* NaClO<sub>4</sub>·H<sub>2</sub>O (C2/c): HSE06 hybrid DFT calculated direct band gap 7.67 eV